CsCl-type CaHg (Pm-3m), (110) surface, 15.8 Å film; PBEsol; N(E) within ~0.2 eV of E_F: 0.648 states/eV per atom
Mg5Zn (R32), (10-10) surface, 9.2 Å film; PBEsol; N(E) within ~0.2 eV of E_F: 0.447 states/eV per atom
LiSnS2 (R-3m), (10-10) surface, 6.5 Å film; r2SCAN; N(E) within ~0.2 eV of E_F: 0.196 states/eV per atom
Ga3NAsSb (Imm2), (100) surface, 3.7 Å film; r2SCAN; N(E) within ~0.2 eV of E_F: 0.174 states/eV per atom
CaScCu2Ga2 (P-3m1); vdW-DF; N(E) within ~0.2 eV of E_F: 0.484 states/eV per atom
SrMnIrP2 (I-4m2); r2SCAN; N(E) within ~0.2 eV of E_F: 0.503 states/eV per atom
(10-10) Sc6Zr2Ag surface (P-62m), 14.6 Å thick film; PBEsol; N(E) within ~0.2 eV of E_F: 1.461 states/eV per atom
Ni2AgCu5 (Pmm2), (110) surface, 4.2 Å film; PBEsol; N(E) within ~0.2 eV of E_F: 0.936 states/eV per atom
MgInVCl6 (P312); r2SCAN (remark: doubtful: the run may have ended in a false, metastable or unconverged electronic or spin state); N(E) within ~0.2 eV of E_F: 0.456 states/eV per atom; spin polarization near E_F: 98.95 %
Cu4Si (I4/m); PBEsol; N(E) within ~0.2 eV of E_F: 0.266 states/eV per atom
UNiSb2 (P4/nmm); vdW-DF2; N(E) within ~0.2 eV of E_F: 1.049 states/eV per atom; spin polarization near E_F: 57.74 %; largest on-site spin moment: 1.840 μ_B
(100) IrIn5 surface (I4/mcm), 10.6 Å thick film; r2SCAN; N(E) within ~0.2 eV of E_F: 0.465 states/eV per atom
Ti4CuGa5 (P4/m), (110) surface, 17.5 Å film; LDA; N(E) within ~0.2 eV of E_F: 0.762 states/eV per atom
(100) YCo2Ge2 surface (I4/mmm), 5.8 Å thick film; r2SCAN (remark: doubtful); N(E) within ~0.2 eV of E_F: 0.816 states/eV per atom
Ti3Ta2Ru4Co (P4mm); r2SCAN; N(E) within ~0.2 eV of E_F: 0.892 states/eV per atom
TaNb2Mo3 (Cmmm); PBEsol; N(E) within ~0.2 eV of E_F: 0.645 states/eV per atom; G_H: 81.53 GPa; Young's modulus (Voigt–Reuss–Hill average): 219.3 GPa; isotropic Poisson ratio (VRH): 0.345; longitudinal wave velocity of the polycrystalline aggregate: 5.566 km/s; polycrystalline transverse sound velocity: 2.708 km/s